DFT results

AgMgBa(100) surface (I4/mmm, #139), film thickness 9.4 Å by HSE06 (remark: doubtful: it includes the strain energy of another functional's geometry) -> E_surf 0.49 J/m²
In₃As₂Sb(010) surface (Cmc2₁, #36), film thickness 11.4 Å by PBEsol -> E_surf 0.45 J/m²
TcCaF₆(110) surface (Fm3̄m, #225), film thickness 8.8 Å by r2SCAN -> E_surf 0.48 J/m²
SnCaSr(110) surface (F4̄3m, #216), film thickness 16.3 Å by SCAN (remark: doubtful: it includes the strain energy of another functional's geometry) -> E_surf 0.62 J/m²